{"formula": "Sn2PbSi3C4Ge2", "sg": "P1, #1", "xc": "WC", "remark": "doubtful: it includes the strain energy of another functional's geometry", "energy relative to the composition-weighted average of Sn3Si3C4Ge2 and Pb3Si3C4Ge2 in their Cm forms [meV per atom]": 31.68}